First-principles data

Compound & Case & Functional & Remark & Core-level Hf 4f7/2 binding-energy shift (relative to the substrate's own line) [eV] \\
\hline
hydroxylated ($\bar{1}$11) surface of monoclinic HfO$_2$ with 2.3 terminal and 2.3 bridging OH groups per nm² & surface Hf atom (bonded to 6 O, and to N of the adsorbate; 1.8 Å below the adsorbate-free surface's top heavy atom) beside intact adsorbed NH3, adsorbate coverage of 0.76 per nm² & PBEsol ΔSCF on r²SCAN+rVV10 geometries & its lab check passed, but had no case like this; less sure for a transition metal in a compound & 0.12 \\